Simulation summary

- Y₂Sn₃Te₆ (space group C2/m): HSE06 hybrid DFT computed min. direct gap 1.31 eV, computed Eg (with SOC) 1.03 eV
- LaY₃Hf₂Ta₂N₁₀ (space group P1): TASK TASK-calculated energy separation between the lowest direct gap and the fundamental gap 0.00 eV
- BiGaS₃ (space group Ama2): r2SCAN+rVV10 V/N 25.5 Å3/atom
- Zr4Pt13Au3 (space group Pmm2), (001) surface: RPBE energy of hydrogen adsorption with the revised Perdew–Burke–Ernzerhof (RPBE) functional -0.06 eV, RPBE adsorption energy of OH 0.81 eV, H adsorption energy minus OH adsorption energy (RPBE) -0.87 eV
- CuAu-I-type MnPt: r2SCAN meta-GGA D_calc 14.13 g/cm^3, energy relative to the most stable decomposition products -172 meV/atom, cohesion energy 5.21 eV atom⁻¹, DOS(EF) 0.09 per eV per atom
- SrAlBO4 (space group I-4): HSEsol net spin moment 0.00 μ_B/atom
- Sc3Hg2N2 (space group R-3m): r2SCAN meta-GGA shear modulus 58 GPa, Young's modulus E 148 GPa
- Mg3GaN (space group Pm-3m): r2SCAN+rVV10 shear modulus 60 GPa, Young's modulus E 146 GPa